First-principles data

RPBE on rescaled r2SCAN geometries gives a freestanding (010) thin film (t = 0.83 nm) of NiSi (nickel monosilicide) (space group Pnma, #62) (5 monolayers) (remark: this method missed its lab check on elements' work functions) a work function Φ of 4.68 eV.
r2SCAN ΔSCF on r2SCAN+rVV10 geometries predicts that a surface In atom (bonded to 4 O, and to O of the adsorbate; 1.2 Å below the adsorbate-free surface's top heavy atom) beside reacted hexafluoroacetylacetone (enol) (split into C5HF6O2 (on In and Zn) and H (on O)) on clean a-InGaZnO4 slab (adsorbed at a surface density of 0.86 × 10¹⁴ per cm²) (remark: its lab check passed, but had no case like this; one small patch, and a learned potential made the glass; its calibration, in a metal, may not carry over; other products may be lower) has an In 3d5/2 binding energy (referenced to the vacuum level of the adsorbate-free surface, calibrated to one measured line) of 450.94 eV.